Calculated properties

Na2S (P63/mmc)
functional: HSE06+D3
theoretical minimum direct band gap: 3.28 eV
calculated density: 1.99 g/cm³
energy relative to competing phases: 203 meV/atom
observed: Na2S (Fm-3m): density 1.856 g/cm³ (293 K)

orthorhombic Li2Ge2O5 (lithium digermanate) (Imm2), temperature: 300
functional: r²SCAN
maximum directional lattice thermal conductivity at room temperature from the Boltzmann transport equation with r2SCAN: 59.73 W/(m·K)
isotope-pure κ_ph at room temperature, averaged over directions (BTE, r2SCAN): 28.18 W/(m·K)
τ_4ph⁻¹/τ_tot⁻¹ for heat-carrying modes (r2SCAN-BTE, T = 300 K): 5.6 %
phonon mean free path at which the normalized cumulative κ_L reaches 0.5 (BTE with r2SCAN, T = 300 K): 64.6 nm
r2SCAN-BTE κ_l ∥ a at room temperature: 59.73 W/(m·K)
phonon thermal conductivity along b at room temperature from r²SCAN Boltzmann transport calculations: 12.55 W/(m·K)

monoclinic LuCuZnAs2 (P2/m)
functional: r²SCAN
phonon mean free path at which the normalized cumulative κ_L reaches 0.5 (BTE with r2SCAN, T = 300 K): 35.9 nm
τ_4ph⁻¹/τ_tot⁻¹ for heat-carrying modes (r2SCAN-BTE, T = 300 K): 17.8 %

hexagonal WMoO4 (P-6m2)
functional: r2SCAN+U
heat of formation: -1.79 eV/atom

trigonal Ca3N (P-3m1)
functional: PBEsol
volume: 26.9 Å³/atom

tetragonal Cs2PtTe4Se12 (P-4b2)
functional: r2SCAN+rVV10
magnetic moment per atom: 0.00 μB per atom

Na6LiSc14As7S14 (R-3)
functional: r2SCAN+rVV10
magnetic moment per atom: 0.00 μB per atom

tetragonal ZnCoS2 (P-4m2), temperature: 300
functional: Boltzmann equation in r2SCAN+rVV10
mean relative phonon linewidth at room temperature (BTE, r2SCAN): 1.29 %
wave-like tunneling fraction of the lattice thermal conductivity at room temperature from the Boltzmann transport equation with r2SCAN: 0.18 %

orthorhombic Ta3W2Sb (Pmm2)
functional: r2SCAN+rVV10
magnetic moment per atom: 0.00 μB per atom

tetragonal ZnSb2 (I-42d)
functional: r2SCAN+rVV10
rigidity modulus: 19 GPa
Young's modulus (Y): 50 GPa

trigonal MgAl2SnS5 (P-3m1)
functional: r2SCAN+rVV10 with independent particles and HSE06's gap, at long wavelengths
IPA birefringence Δn(0) in the static limit: 0.026
independent-particle refractive index in the long-wavelength limit: 2.52

tetragonal Sr3CaMn2O8 (P4mm)
functional: Boltzmann equation in r2SCAN+U
remark: without scattering by spins
ratio of κ_ph along the most conductive direction to that along the least conductive (300 K, Boltzmann equation, r²SCAN+U): 1.96
minimum over directions of the lattice thermal conductivity κ_l at room temperature from Boltzmann transport using r2SCAN with a Hubbard U correction: 2.68 W/(m·K)
r2SCAN+U direction-averaged lattice thermal conductivity κ_L at room temperature: 4.39 W/(m·K)